ScB5N6 (R32) by PBE+D3(BJ) => calculated smallest direct gap 2.485 eV